Crystal & Space group & System & Method & Li intercalation capacity [mAh/g] \\
\hline
CrV2O7 & P-1 & element: Li & derived from the filling of voids (a learned potential's choice of filling) & 98 \\